DFT results

| Formula | Space group | Case | Functional | Vacuum work function [eV] |
|---|---|---|---|---|
| NiAs-type aluminum arsenide | - | (11-20) slab, slab thickness = 5.6 Å | GGA-PBEsol | 5.20 |
| RhAl | - | (110) film, about 8 Å thick, with Zr for the outermost Al | GGA-PBE | 3.97 |
| IrRhNiAl<sub>3</sub> | P4mm | (110) slab, slab thickness = 8.4 Å | GGA-PBE | 4.86 |
| indium (In) | - | film with its surfaces parallel to the (111) planes, roughly 8 Å in thickness, outermost In sites occupied by Au | LDA+SOC | 4.35 |